elemental silicon (Si), point defect Bi$_\text{Si}$, charge state +1 | DFT-r2SCAN | isotropic on-site force constant of Bi: 12.2 eV/Å²
zinc-blende InP [F-43m], Bi on P's site, neutral | DFT-HSE06 | isotropic on-site force constant of Bi: 10.2 eV/Å²
zinc monoxide (ZnO), point defect Bi$_\text{Zn}$, charge state +1 | DFT-HSE06 | minimum principal value of the onsite force-constant tensor Φ$_{ii}$ of the bismuth atom: 16.9 eV/Å² | on-site force constant of Bi along the intermediate principal axis: 18.6 eV/Å² | Bi self-force constant along the stiffest principal axis: 18.6 eV/Å²